Computed values

## Ir [Fm$\bar{3}$m], under uniaxial strain perpendicular to (110), in-plane lattice parameters fixed
r²SCAN results
remark: not checked against measurements; approximate; only a few wavevectors were tested
ideal strength (true stress, limited by phonon instability): 39.9 GPa
engineering strain at which the crystal first becomes unstable in tension: 9.2 %

## WSi$_{2}$ [I4/mmm], C11b phase, pure shear stress on the (011) plane in the [100] direction
r²SCAN results
remark: not checked against measurements; approximate; only a few wavevectors were tested
ideal strength (true stress, limited by phonon instability): 27.8 GPa
engineering shear strain at the onset of instability: 16.5 %

## NiAl [Pm$\bar{3}$m], (110)[001] shear loading, all other σ$_{ij}$ = 0
r²SCAN results
remark: not checked against measurements; approximate; only a few wavevectors were tested
ideal strength (true stress, limited by phonon instability): 17.8 GPa
engineering shear strain at the onset of instability: 18.7 %

## Rh [Fm$\bar{3}$m], stretched equally in all directions within (110), thickness unconstrained
r²SCAN results
remark: not checked against measurements; run without spin, though a magnetic state lies lower at the highest stress; approximate; only a few wavevectors were tested
ideal strength (true stress, limited by phonon instability): 31.5 GPa
in-plane equibiaxial strain ΔL/L$_{0}$ at which the lattice first becomes unstable: 8.3 %

## Ga$_{2}$O$_{3}$ [C2/m], β-Ga2O3 structure, b < c < a, β = 104°, uniaxial tensile stress along [010]
r²SCAN results
remark: not checked against measurements; approximate; only a few wavevectors were tested
true stress at the onset of the first instability (elastic): 18.1 GPa
engineering strain at which the crystal first becomes unstable in tension: 8.5 %

## Ta [Im$\bar{3}$m], stretched along [111] with all other stress components relaxed to a constant 2 GPa hydrostatic tension, stress and strain in excess of their hydrostatic values
r²SCAN results
remark: not checked against measurements; approximate; only a few wavevectors were tested
ideal strength (true stress, limited by phonon instability): 20.5 GPa
engineering strain at which the crystal first becomes unstable in tension: 19.7 %

## TiN [Fm$\bar{3}$m], [100] compression with full transverse and shear relaxation
r²SCAN results
remark: not checked against measurements; approximate; only a few wavevectors were tested
ideal strength (true stress, limited by phonon instability): 135.6 GPa
compressive strain (L$_{0}$ − L)/L$_{0}$ at the first loss of stability: 12.0 %

## Al [Fm$\bar{3}$m], (110)[1$\bar{1}$0] shear loading, all other σ$_{ij}$ = 0
r²SCAN results
remark: not checked against measurements; approximate; only a few wavevectors were tested
ideal strength (true stress, limited by phonon instability): 6.04 GPa
engineering shear strain at the onset of instability: 19.6 %

## CoSi$_{2}$ [Fm$\bar{3}$m], fluorite-type structure, in uniaxial strain normal to (110), lateral lattice held
r²SCAN results
remark: not checked against measurements; approximate; only a few wavevectors were tested
true stress at the onset of the first instability (elastic): 29.2 GPa
engineering strain at which the crystal first becomes unstable in tension: 13.5 %

## RuAl [Pm$\bar{3}$m], under uniaxial strain perpendicular to (100), in-plane lattice parameters fixed
r²SCAN results
remark: not checked against measurements; run without spin, though a magnetic state lies lower at the highest stress; approximate; only a few wavevectors were tested
ideal strength (true stress, limited by phonon instability): 33.5 GPa
engineering strain at which the crystal first becomes unstable in tension: 16.1 %

## Mo [Im$\bar{3}$m], stretched along [111] with all other stress components relaxed to a constant 2 GPa hydrostatic tension, stress and strain in excess of their hydrostatic values
r²SCAN results
remark: not checked against measurements; approximate; only a few wavevectors were tested
ideal strength (true stress, limited by phonon instability): 30.4 GPa
engineering strain at which the crystal first becomes unstable in tension: 21.8 %

## RuSi [Pm$\bar{3}$m], stretched along [100], otherwise unconstrained
r²SCAN results
remark: not checked against measurements; approximate; only a few wavevectors were tested
ideal strength (true stress, limited by phonon instability): 28.1 GPa
engineering strain at which the crystal first becomes unstable in tension: 8.4 %